First-principles data

Compound	Functional	Remark	ΔE$_{form}$ with CH$_4$, H$_2$O and H$_2$ gases as the energy reference [eV]
COH/Rh(111)	optB88-vdW//rev-vdW-DF2	the same calculation in rev-vdW-DF2 missed its lab check	0.89